DFT results

We ran VASP (HSE06 single points, Freysoldt) on threefold-coordinated N adjacent to Nb in 2 nm HfO$_2$ on 1.6 nm SiO$_2$ and found that its log10 of the threshold voltage shift in mV is -0.666, its log₁₀ of the leakage current density through the gate stack in A/cm² is -3.64 and its log₁₀ of the random telegraph noise (RTN) in µV is 1.95.